Computed values

formula & space group & case & theory & interstitial phosphorus binding energy [eV] & effective volume of one added phosphorus atom [Å3] & change in total magnetization of the cell upon insertion of one P atom [Bohr magnetons] \\
\hline
HfTa₂C₂ (hafnium tantalum carbide) & Immm & Pᵢ & r²SCAN & 0.71 & 10.6 & 0.00 \\